First-principles data

| Crystal | Space group | Case | Functional | Remark | Result |
|---|---|---|---|---|---|
| PdNbSi(10-10) | P-62m | 14.8 Å film | HSE06 | - | work function φ 4.31 eV |
| Al2NiRu2Ti | P4mm | - | r2SCAN+SOC | - | N(E) within ~0.4 eV of E_F 0.386 states/eV per atom |
| Ta2WVS8 | P-6m2 | Nb substituting for Ta, 1 in 6 | HISS | doubtful | total spin moment m_s of the cell 8.973 μB |
| Al3CuAg(110) | I4mm | 5.9 Å film | mBEEF | - | work function φ 4.57 eV |
| HfCrCN | P4/mmm | substitutional W on the Hf site, 1 in 8 | HSE06 | - | N(E) within ~0.4 eV of E_F 0.207 states/eV per atom; total spin moment m_s of the cell 0.000 μB; largest local spin magnetic moment μ_spin 2.723 μB |
| Zr5S2Se8 | C2/m | neutral Se vacancy (site 4 of 4), 30-atom cell | vdW-DF | doubtful: the moment doesn't fit the electron count, so bands are partly filled on this k-mesh | total spin moment m_s of the cell 0.994 μB; largest local spin magnetic moment μ_spin 0.344 μB |
| AgBrCl | - | neutral Br vacancy in a sheet, 36-atom cell | MS-PBEl | - | N(E) within ~0.4 eV of E_F 0.749 states/eV per atom |
| Al5In2P4Sb3 | Cm | - | HSE06 | doubtful: it includes the strain energy of another functional's geometry | ΔE_f -0.40 eV per atom |